Crystal & Symmetry & Case & Method & Result \\
\hline
ScBSe₃ & I-4m2, no. 119 & +3% isotropic strain within the (001) plane & DFT (PBE) & strain energy 20.96 meV per atom; average in-plane stress (tensile positive) 5.281 GPa \\
AlIn₅As₆ & Cm, no. 8 & under uniaxial strain of -2% in the [010] direction & PBE+D3(BJ) & strain energy 2.481 meV per atom; tension-positive uniaxial stress -1.494 GPa \\
rutile HfO2 & P42/mnm & +2% biaxial strain in the (001) plane & PET-MAD-S 1.6+D3(BJ) (machine-learned potential) & strain energy 11.25 meV per atom; average in-plane stress (tensile positive) 7.026 GPa \\
PZT 50/50 & Imm2, no. 44 & +0.75% [001]/[010] shear strain & SevenNet-l3i5+D3(BJ) (machine-learned potential) & strain energy 0.055 meV per atom; shear component of the stress tensor 0.204 GPa \\
zinc arsenide & Ia-3, no. 206 & +1% isotropic strain within the (001) plane & PET-OMat-S (machine-learned potential) & strain energy 0.994 meV per atom; average in-plane stress (tensile positive) 0.732 GPa \\
MgZnSn₂O₆ & R3, no. 146 & -2% isotropic strain within the (0001) plane & PET-OMat-S (machine-learned potential) & strain energy 9.937 meV per atom; average in-plane stress (tensile positive) -6.813 GPa \\
C54 titanium digermanide & Fddd, no. 70 & -0.75% isotropic strain within the (001) plane & PET-OMat-S (machine-learned potential) & strain energy 1.149 meV per atom; average in-plane stress (tensile positive) -1.506 GPa \\
spinel CuRh₂Se₄ & - & +0.5% isotropic strain within the (110) plane & DFT (PBEsol) & strain energy 0.277 meV per atom; average in-plane stress (tensile positive) 0.497 GPa \\